Simulation summary

trigonal SrMg$_{2}$N$_{2}$ in P-3m1 | PBE | lowest zone-centre optic mode frequency (negative when imaginary) 131.3 cm⁻¹ | average electronic part of the relative permittivity 6.147 | directionally averaged long-wavelength refractive index 2.479